Task: estimate the r2SCAN meta-GGA result for amorphous indium gallium zinc oxide (In:Ga:Zn = 1:3:6 in atomic ratio) with interstitial fluorine (charge -1, as a fluoride ion, with F bonded to Zn at 2.07 Å, Ga at 2.17 Å, In at 2.26 Å, Zn at 2.27 Å) (remark: a learned potential made the glass).
Answer: harmonic frequency of the defect's highest localized mode with the host clamped 358 cm^-1 and Bader charge of that F -0.81 e

Task: estimate the r2SCAN meta-GGA result for one absorbed water molecule (undissociated or split into a hydroxyl pair) in amorphous InGaZnO4 at a reduced mass density of 4.75 g/cm³ (charge 0, as two hydroxyls, with O bonded to Ga at 1.84 Å, In at 2.45 Å, and O bonded to Zn at 1.92 Å, In at 2.25 Å) (remark: a learned potential made the glass).
Answer: harmonic frequency of the defect's highest localized mode with the host clamped 3829 cm^-1 and Bader charge averaged over those O atoms -1.26 e

Task: estimate the r2SCAN meta-GGA result for the nitrogen-on-oxygen substitutional defect in amorphous indium-gallium-zinc oxide (In:Ga:Zn molar ratio of 5:1:6) (charge -1, as a nitride ion, with N bonded to Zn at 1.95 Å, Zn at 1.99 Å, In at 2.13 Å, In at 2.14 Å) (remark: a learned potential made the glass; in a larger cell the conduction band may take its electrons).
Answer: harmonic frequency of the defect's highest localized mode with the host clamped 652 cm^-1 and Bader charge of that N -1.48 e

Task: estimate the r2SCAN meta-GGA result for the fluorine-on-oxygen substitutional defect in amorphous indium-gallium-zinc oxide (In:Ga:Zn molar ratio of 1:2:1) (charge +1, as a fluoride ion, with F bonded to Zn at 2.00 Å, Zn at 2.04 Å, Zn at 2.13 Å) (remark: a learned potential made the glass).
Answer: harmonic frequency of the defect's highest localized mode with the host clamped 357 cm^-1 and Bader charge of that F -0.79 e

Task: estimate the r2SCAN meta-GGA result for amorphous indium gallium zinc oxide (In:Ga:Zn = 4:1:1 in atomic ratio) with interstitial oxygen (charge -2, as an oxide ion, with O bonded to Ga at 1.86 Å, In at 2.09 Å, In at 2.10 Å) (remark: a learned potential made the glass).
Answer: harmonic frequency of the defect's highest localized mode with the host clamped 631 cm^-1 and Bader charge of that O -1.31 e

Q: What does r2SCAN meta-GGA give for F on O's site in amorphous In-Zn oxide (In:Zn = 5:1) (charge +1, as a fluoride ion, with F bonded to Zn at 2.04 Å, Zn at 2.09 Å, In at 2.12 Å) (remark: a learned potential made the glass)?
A: The harmonic frequency of the defect's highest localized mode with the host clamped is 394 cm^-1 and the Bader charge of that F is -0.79 e.

Q: What does r2SCAN meta-GGA give for the fluorine-on-oxygen substitutional defect in amorphous indium-gallium-zinc oxide (In:Ga:Zn molar ratio of 2:1:1) (charge +1, as a fluoride ion, with F bonded to Zn at 2.11 Å, In at 2.26 Å, In at 2.27 Å, In at 2.38 Å) (remark: a learned potential made the glass)?
A: The harmonic frequency of the defect's highest localized mode with the host clamped is 325 cm^-1 and the Bader charge of that F is -0.80 e.

Task: estimate the r2SCAN meta-GGA result for the chlorine-on-oxygen substitutional defect in amorphous indium-gallium-zinc oxide (In:Ga:Zn molar ratio of 1:3:2) (charge +1, as a chloride ion, with Cl bonded to Ga at 2.29 Å, In at 2.55 Å, In at 2.80 Å) (remark: a learned potential made the glass).
Answer: harmonic frequency of the defect's highest localized mode with the host clamped 331 cm^-1 and Bader charge of that Cl -0.63 e

Q: What does r2SCAN meta-GGA give for Cl on O's site in amorphous In-Zn oxide (In:Zn = 1:1) (charge +1, as a chloride ion, with Cl bonded to Zn at 2.33 Å, In at 2.50 Å, In at 2.58 Å) (remark: a learned potential made the glass)?
A: The harmonic frequency of the defect's highest localized mode with the host clamped is 316 cm^-1 and the Bader charge of that Cl is -0.65 e.

Task: estimate the r2SCAN meta-GGA result for F on O's site in amorphous Ga2O3 (charge -1, as a fluoride ion, with two electrons trapped near it, with F bonded to Ga at 1.84 Å, Ga at 2.19 Å) (remark: a learned potential made the glass; the ion has left its site, so it's more like an interstitial near a neutral vacancy).
Answer: harmonic frequency of the defect's highest localized mode with the host clamped 502 cm^-1 and Bader charge of that F -0.79 e

Task: estimate the r2SCAN meta-GGA result for interstitial Cl in amorphous In-Ga-Zn oxide (In:Ga:Zn = 1:1:2) (charge -1, as a chloride ion, with Cl bonded to Zn at 2.29 Å, Zn at 2.46 Å) (remark: a learned potential made the glass).
Answer: harmonic frequency of the defect's highest localized mode with the host clamped 295 cm^-1 and Bader charge of that Cl -0.68 e

Task: estimate the r2SCAN meta-GGA result for nitrogen incorporated in place of oxygen in an amorphous In-Zn-O network (In-to-Zn ratio of 1 to 2) (charge -1, as a nitride ion, with N bonded to Zn at 1.93 Å, Zn at 1.96 Å, In at 2.11 Å, In at 2.26 Å) (remark: a learned potential made the glass).
Answer: harmonic frequency of the defect's highest localized mode with the host clamped 646 cm^-1 and Bader charge of that N -1.53 e